Q: What does r2SCAN give for sulfur substituted for silicon at the coincidence interface between silicon-terminated CoSi2(111) and tantalum-terminated WC-structured TaN(0001) (most compressed Si site, solute density 1/0.86 nm⁻², coincidence cell 7:12, twist 10.9°, ε(TaN) = -2.2%, -2.2%) (remark: not checked against measurements; an idealized interface, with no sites tried inside the TaN)?
A: The ΔE_seg from a substitutional site in bulk CoSi2 (negative = attractive) is -0.26 eV.

Task: estimate the PBEsol result for As substituting for Si at the Σ9 (221)[1-10] symmetric tilt grain boundary in fluorite CoSi2 (solute coverage of one atom per 1.27 nm²) (remark: not checked against measurements).
Answer: energy change on moving the solute from a substitutional site in bulk CoSi2 to the most stable segregation site -0.27 eV